Simulation summary

[r²SCAN+rVV10] CeAg2HgCl8 (space group P2/m): V/N = 26.0 Å³/atom
[r²SCAN] SrMgGa₂Al (space group I4̄m2, #119): formation energy from the elements = -0.44 eV per atom
[r²SCAN+rVV10] Ag7Te5 (space group C2/m): ⟨V_Bader⟩(Ag) = 20.9 Å^3, ⟨V_Bader⟩(Te) = 30.0 Å^3
[r²SCAN] La₂Pt₉Al (space group Cmmm, #65): imaginary part of the dielectric constant due to interband transitions at 3 eV = 14, imaginary part of the dielectric constant due to interband transitions at 5 eV = 7.0